Simulation summary

Crystal  Space group  System  Functional  Result
Ca3Cd  Cmcm  -  r²SCAN  theoretical VBM–CBM gap 0.00 eV
KIrSe2  R-3m  -  r²SCAN  bulk modulus B 64 GPa
BaMg5Ga2  Immm  -  SevenNet-0 (machine-learned potential)  isotropic shear modulus μ (Hill approximation) 13.88 GPa; E_VRH 36.36 GPa; Poisson's ratio from the Hill-averaged bulk and shear moduli 0.310; polycrystalline longitudinal sound velocity 3.949 km/s; S-wave velocity of the polycrystalline material 2.071 km/s; elastic-constant Debye temperature TD 234.2 K
NbMn2Te6  C2/m  -0.8% biaxial strain in the (010) plane  HSEsol  theoretical VBM–CBM gap 0.00 eV